Simulation summary

formula & space group & method & result & observed \\
\hline
MgCu2-type HfMo$_{2}$ & - & DFT-PBEsol & length of lattice vector a 7.493 Å & a = 7.555 Å (η, MgCu2 type) \\
Ti$_{2}$NbVN$_{4}$ & Pmmm, #47 & DFT (r2SCAN) & average DOS within approximately ±0.4 eV of the Fermi level 0.555 states/eV per atom & - \\